Calculated properties

We ran HSE06+D3 on NbV3O10 [Pm] (remark: doubtful: the cell and its end members may not have kept one structure) and found that its mixing energy relative to V2O5 and Nb2O5 in the Pmmn structure is 18.84 meV per atom. When NbVO5 [Pmn21] is calculated with PET-OMAD-S+D3(BJ) (machine-learned potential) (remark: doubtful: the cell and its end members may not have kept one structure), the mixing energy relative to V2O5 and Nb2O5 in the Pmmn structure is 19.14 meV per atom.